Simulation summary

BaPt2GaSi (space group P4/nmm) by DFT (r2SCAN) -> permittivity at 633 nm (ε1) -4.4, permittivity at 633 nm (ε2) 12
tetragonal FInO3Sr2 (space group P4/nmm, No. 129) by DFT (r2SCAN) -> elastic constant (C11) 147 GPa, elastic constant (C12) 88.1 GPa, elastic constant (C13) 69.1 GPa, elastic constant (C33) 163 GPa, elastic constant (C44) 28.4 GPa, elastic constant (C66) 51.0 GPa
tetragonal La4Ni3Sb8 (space group P-4m2, No. 115) by r²SCAN+rVV10 -> mean Bader basin volume (La) 22.7 Å³, mean Bader basin volume (Ni) 14.7 Å³, mean Bader basin volume (Sb) 31.3 Å³
Cs3Rb2PuF9 (space group P-3m1) by hybrid DFT (HSE06) -> calculated least direct gap 3.95 eV
tetragonal B2CrNb2 (space group P4/mbm, No. 127) by DFT (r2SCAN) -> energy of formation -0.7 eV per atom
orthorhombic Sc3Se2Sn (space group Immm, No. 71) by DFT (r2SCAN) -> absorption of a small sphere in water (400 to 700 nm) 17 μm²/μm³, absorption of a small sphere in water (700 to 1350 nm) 8.1 μm²/μm³
cubic Ni6PdY12 (space group Im-3, No. 204) by DFT (r2SCAN) -> magnetisation 0.095 T, spin polarisation at Fermi level -3 %
monoclinic AlCuO8W2 (space group P2/c, No. 13) by DFT (r2SCAN) -> electron mass (along b) 1.5 m_e, electron mass (at 22° from the normal to the bc plane) 2.9 m_e, electron mass (at 3° from [10−1]) 4.6 m_e
monoclinic CuMg2O8Ta2 (space group C2/c, No. 15) by r²SCAN shifted to the HSE06 gap -> refractive index at 589 nm (along b) 1.93, refractive index at 589 nm (at 32° from a) 1.94, refractive index at 589 nm (at 33° from c) 2.01
Ruddlesden-Popper O4Sr2Zr by DFT (r2SCAN) -> gap slope with pressure 12.7 meV/GPa, calculated gap slope with log volume -1.64 eV, calculated least direct gap slope with log volume -0.43 eV, hydrostatic bulk modulus 129 GPa
Rb2GdF6 (space group P-62m) by hybrid DFT (HSE06) -> calculated gap of one spin 9.60 eV
monoclinic BaMnS6Si2 (space group C2/c, No. 15) by DFT (r2SCAN) -> largest spin moment within a sphere 4.37 μB
tetragonal Au3CaSi (space group P4/nmm, No. 129) by DFT (r2SCAN) -> reflectance (450 nm) 54 %, reflectance (550 nm) 56 %, reflectance (633 nm) 63 %, reflectance (650 nm) 64 %
monoclinic CuGa2Y2 (space group C2/m, No. 12) by DFT (r2SCAN) -> mean Bader basin volume (Y) 16.9 Å³, mean Bader basin volume (Cu) 19.5 Å³, mean Bader basin volume (Ga) 25.5 Å³
triclinic Ca7Mn6O23SrTi2 (space group P1, No. 1) by r²SCAN+U -> shear modulus 84.7 GPa, Young's modulus 218 GPa, Poisson ratio 0.29, density 4.45 g/cm³, hydrostatic bulk modulus 169 GPa, universal anisotropy index 0.15
cubic IrMn3Si (space group P213, No. 198) by DFT (r2SCAN) -> energy of formation -0.5 eV per atom